Q: What does r2SCAN meta-GGA give for Hf5Ga3(10-11) surface in P6_3/mcm?
A: The surface energy γ is 2.09 J m-2.